DFT results

When a V_As defect in the vicinity of the interface between Al₂O₃ and the In-terminated (001) surface of InAs (8.2 Å into the InAs from interface 2, the lower cation-terminated (001) face of InAs against Al2O3, at a site bonded to 4 In) is calculated with HSE06 hybrid DFT (remark: one site in one model; one charge is only metastable; this method missed its lab check; includes rebonding), the vertical trap level above EV of InAs, charge state +2 → +1 is 0.47 eV, the Franck-Condon relaxation energy in charge state +1 after the vertical transition from +2 is 0.77 eV and the mass-weighted atomic displacement on charge capture or emission, ΔQ (+2/+1) is 12.7 amu^½ Å.